Calculated properties

We ran r²SCAN+rVV10 on the GeRuSe (011) surface [Pmn21, orthorhombic] (remark: may be polar) and found that its surface energy per unit area is 1.58 J/m^2.
When the P2O5 (010) surface [C2/c, monoclinic] is calculated with GGA-PBEsol, the surface energy per unit area is 0.63 J/m^2.
When the LiLaMg2 (210) surface [Fm-3m, cubic] is calculated with r²SCAN, the surface energy per unit area is 0.80 J/m^2.
We ran r²SCAN on the La2AlBr3 (0001) surface [P-3m1, trigonal] and found that its surface energy per unit area is 0.03 J/m^2.
We ran r²SCAN on the chalcopyrite MgGeP2 (102) surface and found that its surface energy per unit area is 0.84 J/m^2.
When the La4IrO7 (20-1) surface [C2/m, monoclinic] is calculated with r²SCAN, the surface energy per unit area is 0.73 J/m^2.
When the (100) surface of InNb2O6 [P42/mnm] is calculated with r²SCAN, the surface energy per unit area is 0.60 J/m^2.
We ran r²SCAN on the K2BiNbO6 (210) surface [Fm-3m, cubic] and found that its surface energy per unit area is 0.72 J/m^2.
When the RuIr2ZnGa2Ge2 (112) surface [Pnna, orthorhombic] is calculated with r²SCAN, the surface energy per unit area is 1.69 J/m^2.
We ran r²SCAN on the (101) surface of kesterite Cu2ZnGeS4 [I-4] and found that its surface energy per unit area is 0.54 J/m^2.
We ran r²SCAN on the Pr4W8Si8C3 (102) surface [P4/mmm, tetragonal] and found that its surface energy per unit area is 1.85 J/m^2.
When the (0001) surface of NaTaS2 [P63/mmc] is calculated with r²SCAN, the surface energy per unit area is 0.75 J/m^2.
When the LiAuGe2Cl6 (01-1) surface [P1, triclinic] is calculated with r²SCAN, the surface energy per unit area is 0.03 J/m^2.
We ran r²SCAN on the Pb2GeTa4O13 (110) surface [P21, monoclinic] and found that its surface energy per unit area is 1.07 J/m^2.
We ran r²SCAN on the Zn2HfTiN4 (11-2) surface [Pc, monoclinic] and found that its surface energy per unit area is 1.91 J/m^2.
When the (100) surface of Sn4Ge4SeS7 [Pm] is calculated with r²SCAN+rVV10, the surface energy per unit area is 0.38 J/m^2.
We ran r²SCAN on the PbGeTe2 (11-20) surface [R3m, rhombohedral] and found that its surface energy per unit area is 0.27 J/m^2.
When the Mg6CBi2 (211) surface [Fm-3m, cubic] is calculated with r²SCAN, the surface energy per unit area is 0.75 J/m^2.
We ran GGA-PBEsol on the Ba4InSnSb2O12 (0001) surface [R-3m, rhombohedral] and found that its surface energy per unit area is 0.77 J/m^2.
When the (111) surface of KSr3Ta4O12 [P4/mmm] is calculated with r²SCAN, the surface energy per unit area is 1.37 J/m^2.
When the YMnCu4 (110) surface [F-43m, cubic] is calculated with r²SCAN, the surface energy per unit area is 1.59 J/m^2.
We ran r²SCAN on the Sc4Ga4Ti7GeNb4Sb4O48 (100) surface [Cm, monoclinic] and found that its surface energy per unit area is 1.06 J/m^2.
When the LaY2Si6N11 (001) surface [P4bm, tetragonal] is calculated with r²SCAN (remark: may be polar), the surface energy per unit area is 2.16 J/m^2.
When the Co2P (210) surface [Fm-3m, cubic] (no spin) is calculated with GGA-PBEsol, the surface energy per unit area is 2.53 J/m^2.
When the (105) surface of CsIn2Sb2 [Immm] is calculated with r²SCAN+rVV10, the surface energy per unit area is 0.35 J/m^2.
When the (100) surface of Sc3AsSe3 [I4132] is calculated with r²SCAN+rVV10, the surface energy per unit area is 0.69 J/m^2.
We ran r²SCAN+rVV10 on the LiBe5NOF12 (110) surface [Cm, monoclinic] (remark: may be polar) and found that its surface energy per unit area is 0.28 J/m^2.
When the Zr10Ir9AuGe2Sb8 (001) surface [Cm, monoclinic] is calculated with r²SCAN+rVV10 (remark: may be polar), the surface energy per unit area is 1.98 J/m^2.
When the Zn2BeTe3 (132) surface [Imm2, orthorhombic] is calculated with r²SCAN, the surface energy per unit area is 0.34 J/m^2.
When the (10-11) surface of Ti2Be3Ge [P63/mmc] is calculated with r²SCAN, the surface energy per unit area is 2.15 J/m^2.
When the LaOSe (311) surface [Cmce, orthorhombic] is calculated with r²SCAN, the surface energy per unit area is 0.56 J/m^2.
When the KSnSb (11-20) surface [P63mc, hexagonal] is calculated with r²SCAN+rVV10, the surface energy per unit area is 0.55 J/m^2.